Computed values

r²SCAN predicts that tetragonal BaMg2Pb2 (P4/nmm, No. 129) has a calculated band gap E_g of 0.00 eV.